formula	space group	case	theory	E_vac − E_VBM [eV]
rhombohedral FeAuF6	R-3, No. 148	(11-20) surface, F termination above F and F, from the bulk band edges	HSE	10.0
C20H28N8Na2NiO6	P-1	(012) surface, ending in N (out of NH) over H (out of 3 H), C (out of C2O), H (out of CNH), CN (out of C2NH2), H (out of CH), C (out of CH), CH2 (out of C2NH2), OH, CN (out of CNH), CO (out of C2O), 2 H (out of 3 H), Na, H (out of NH) and C, from the bulk band edges	HSE	6.1